Compound; Space group; System; Method; Calculated band gap [eV]
Ga1 Nb3 O9; No. 26; -; r2SCAN; 3.06
B16 Ga7 Mo16; No. 25; without spin polarization; r2SCAN; 0.00